compound	symmetry	method	upper limit of the phonon spectrum [cm-1]	highest long-wavelength LO phonon frequency ωLO [cm-1]	DOS-weighted average phonon frequency ωav [cm-1]	Debye temperature ΘD based on the mean phonon frequency ⟨ω⟩ [K]	maximum phonon gap [cm-1]	phonon zero-point energy EZP [meV per atom]
alpha-MgCl2	#166	r²SCAN+rVV10	401	401	205	393	0	38.1